DFT results

tetragonal NbGeSb in P4/nmm, Pb_Sb, 1 in 8 by GGA-PBEsol → density of states within about 0.4 eV of the Fermi energy 0.271 states/eV per atom
orthorhombic Nb2WCN2 in Amm2, Vac_Nb⁰ (next to 2 C and 4 N), 30-atom cell by GGA-PBEsol → density of states within about 0.4 eV of the Fermi energy 0.232 states/eV per atom